Simulation summary

Within r²SCAN+rVV10 with HSE06 band edges, a film of Ba4Ta2O9(0001) (P63/m) on Bi2Te3(0001) (R-3m) is found to have a valence band offset (Ba4Ta2O9 relative to Bi2Te3) of 0.272 eV and a conduction band offset (Ba4Ta2O9 relative to Bi2Te3) of 5.61 eV.
Ni(001)/HfSiO4(101) was studied in r²SCAN+rVV10, where its interface distance d_int equals 1.99 Å.
Fm-3m LiCl(100) on P-4m2 HgCdTe2(100) [zincblende (110)] was studied in r²SCAN+rVV10, where its ideal work of separation equals 0.173 J/m2, its shortest nearest-neighbor distance across the interface equals 3.18 Å and its interface dipole Δ equals 0.0691 eV.
Fm-3m LuS(100) on R3c ZnSnO3(11-20) was studied in r²SCAN+rVV10 (remark: this method failed a lab check: work of separation), where its ideal work of separation equals 3.57 J/m2.
Pnnm CaCl2(010) on I-42m Cu2ZnGeSe4(101) was studied in r²SCAN+rVV10 with HSE06 band edges, where its valence band offset (CaCl2 relative to Cu2ZnGeSe4) equals -3.22 eV and its conduction band offset (CaCl2 relative to Cu2ZnGeSe4) equals 3.03 eV.
Within r²SCAN+rVV10 with HSE06 band edges, the TaO2(110) (P42/mnm)/BAs(111)A (F-43m) interface, fit 3 (remark: this method failed a lab check: a barrier's change between two metals on one substrate) is found to have a φ_Bn of 1.41 eV and a φ_Bp of 0.347 eV.
Within r²SCAN+rVV10, LaAlO3(10-14) (R-3c) grown on YScO3(100) (Pnma) is found to have an ideal work of separation of 3.31 J/m2, a shortest nearest-neighbor distance across the interface of 1.91 Å and an interface dipole Δ of 0.158 eV.
Within r²SCAN+rVV10, Ni3N(0001) (P6322) grown on SnO2(100) (P42/mnm), fit 2 (remark: this method failed a lab check: work of separation) is found to have an ideal work of separation of 2.07 J/m2.
Within r²SCAN+rVV10, Ir(111) (Fm-3m) grown on PtS2(0001) (P-3m1) is found to have a shortest nearest-neighbor distance across the interface of 2.28 Å and an interface dipole Δ of 0.193 eV.
Ni(100) (Fm-3m) grown on NaCl(100) (Fm-3m) was studied in r²SCAN+rVV10 (remark: this method failed a lab check: work of separation), where its ideal work of separation equals 0.517 J/m2.
Within r2SCAN, PtSn3O8 [P2/m] is found to have a G of 95 GPa and a Young's modulus of elasticity of 250 GPa.
Within r²SCAN+rVV10 with HSE06 band edges, a film of DyCl3(001) (Cmcm) on ZnSe(100) (F-43m) (remark: 4f levels left out) is found to have a valence band offset (DyCl3 relative to ZnSe) of -3.15 eV and a conduction band offset (DyCl3 relative to ZnSe) of -0.707 eV.
VB2(10-12) (P6/mmm) grown on TiN(100) (Fm-3m) was studied in r²SCAN+rVV10, where its ideal work of separation equals 3.49 J/m2, its shortest nearest-neighbor distance across the interface equals 1.97 Å and its contact potential difference (CPD) equals 1.05 eV.
Within r²SCAN+rVV10, MgO(100) (Fm-3m) grown on CuGaO2(01-12) (R-3m) is found to have an ideal work of separation of 1.59 J/m2, a shortest nearest-neighbor distance across the interface of 1.98 Å and an interface dipole Δ of -1.71 eV.
Within r²SCAN+rVV10 with HSE06 band edges, a film of BeO(10-10) (P63mc) on Mg2NF(001) (I41/amd) is found to have a valence band offset (BeO relative to Mg2NF) of -2.33 eV and a conduction band offset (BeO relative to Mg2NF) of 3.59 eV.
Within r²SCAN+rVV10, Pnma YAlO3(100) on Fd-3m La2Hf2O7(110), fit 2 is found to have an ideal work of separation of 1.26 J/m2, a shortest nearest-neighbor distance across the interface of 1.96 Å and an interface dipole Δ of 0.533 eV.
NaF(100) (Fm-3m) grown on HgI2(001) (P42/nmc), fit 2 was studied in r²SCAN+rVV10, where its ideal work of separation equals 0.158 J/m2, its shortest nearest-neighbor distance across the interface equals 3.30 Å and its interface dipole Δ equals -0.190 eV.
Within r²SCAN+rVV10, FeRh(100) (Pm-3m) grown on SrS(100) (Fm-3m) (remark: this method failed a lab check: work of separation) is found to have an ideal work of separation of 1.37 J/m2.
Within r²SCAN+rVV10, Fd-3m SrPd2(110) on Pnma CaTiO3(001) is found to have a shortest nearest-neighbor distance across the interface of 2.40 Å and an interface dipole Δ of -0.0832 eV.
Within r²SCAN+rVV10, Ta3Al2C(100) (P4132) grown on CdAs2O6(10-10) (P-31m) is found to have a shortest nearest-neighbor distance across the interface of 1.78 Å and an interface dipole Δ of -2.22 eV.
Within r²SCAN+rVV10, Fm-3m BaF2(111) on Fm-3m Rb2PbCl6(111) is found to have an ideal work of separation of 0.333 J/m2, a shortest nearest-neighbor distance across the interface of 2.67 Å and an interface dipole Δ of 0.120 eV.
Within r²SCAN+rVV10, Sr(10-11) (P63/mmc) grown on Na(100) (Im-3m) is found to have an ideal work of separation of 0.593 J/m2, a shortest nearest-neighbor distance across the interface of 3.69 Å and a contact potential difference (CPD) of -0.0744 eV.
Pm-3m NiAl(110) on P42/mnm GeO2(110) was studied in r²SCAN+rVV10, where its shortest nearest-neighbor distance across the interface equals 1.84 Å and its interface dipole Δ equals -1.24 eV.
Within r²SCAN+rVV10 with HSE06 band edges, Pnma CaTiO3(100) on F-43m ZnS(110) is found to have a valence band offset (CaTiO3 relative to ZnS) of -2.32 eV and a conduction band offset (CaTiO3 relative to ZnS) of -1.80 eV.